Computed values

Ba4Cr2WMoO12 in R-3m
functional: r2SCAN+U
absolute value of the spin moment μS at the Cr site (SOC included): 2.34 μB
absolute value of the spin moment μS at the Mo site (SOC included): 1.07 μB

Na2Y2B2TeO10 in P21/c
functional: r²SCAN
46 component of the elastic stiffness tensor in Voigt notation: 3.1 GPa

intermetallic Y3NbRu4 in No. 123
functional: r²SCAN
orbital-resolved DOS at EF for Y 4d (eV⁻¹ per Y atom): 0.24
orbital-resolved DOS at EF for Nb 4d (eV⁻¹ per Nb atom): 0.22
orbital-resolved DOS at EF for Ru 4d (eV⁻¹ per Ru atom): 0.32

sodium copper zirconium selenide (Na2Cu2ZrSe4) in No. 12
functional: r²SCAN
orbital-resolved DOS at EF for Cu 3d (eV⁻¹ per Cu atom): 0.054
orbital-resolved DOS at EF for Zr 4d (eV⁻¹ per Zr atom): 0.15
orbital-resolved DOS at EF for Se 4p (eV⁻¹ per Se atom): 0.049

intermetallic CaLa3Pt8 in No. 160
functional: r²SCAN
11 component of the elastic stiffness tensor in Voigt notation: 243 GPa
12 component of the elastic stiffness tensor in Voigt notation: 113 GPa
13 component of the elastic stiffness tensor in Voigt notation: 105 GPa
33 component of the elastic stiffness tensor in Voigt notation: 250 GPa
44 component of the elastic stiffness tensor in Voigt notation: 56.6 GPa
14 component of the elastic stiffness tensor in Voigt notation: -11.7 GPa

intermetallic WRuIr2 in No. 63
functional: r²SCAN
G-modulus: 224 GPa
E-modulus: 558 GPa
Poisson's ratio: 0.25
theoretical density: 19.5 g/cm3
hydrostatic bulk modulus: 371 GPa
AU: 0.07

barium ruthenium iridium oxide (Ba3Ru2IrO9) in No. 166
functional: r²SCAN
d ln M/d ln V: 1.10
hydrostatic bulk modulus: 113 GPa

BaMnP2S8 in No. 147
functional: r²SCAN
average partial charge on barium by Bader partitioning: 1.56 e
average partial charge on manganese by Bader partitioning: 1.34 e
average partial charge on phosphorus by Bader partitioning: 1.51 e
average partial charge on sulfur by Bader partitioning: -0.74 e

intermetallic Cr2NiIr9 in No. 123
functional: r²SCAN
dNN(Cr–Ir): 2.65 Å
nearest-neighbour Ir–Ir distance: 2.68 Å
dNN(Ni–Ir): 2.68 Å

intermetallic TiNbVIr in No. 216
functional: r²SCAN
real relative permittivity (n² − k²) at 633 nm: -1.6
ε2 at 633 nm: 30

intermetallic MgNbMn4 in No. 216
functional: r²SCAN
magnitude of CQ(Nb): 29.9 MHz
highest nuclear quadrupole resonance frequency of niobium: 4.98 MHz
manganese electric field gradient (Vzz): -3.21 ×10²¹ V/m²
η of the EFG at Mn: 0.67
magnitude of CQ(Mn): 25.6 MHz
highest nuclear quadrupole resonance frequency of manganese: 7.16 MHz

palladium germanide (Pd8Ge) in No. 139
functional: r²SCAN
volume: 15 Å3/atom

BaPtAuZn2 in I4mm
functional: r²SCAN
formation enthalpy: -0.6 eV atom⁻¹

scandium hafnium nitride (ScHf5N5) in No. 12
functional: HSE06
theoretical E_gap: 0.0 eV

HfTaCAs in No. 187
functional: r²SCAN
colour parameter L*: 76
color coordinate a*: 2
CIELAB yellow-blue coordinate b*: 10
chroma in the CIE L*a*b* colour space: 10

BaCrWO6 in C2
functional: r2SCAN+U
magnetic moment: 0.2 μB/atom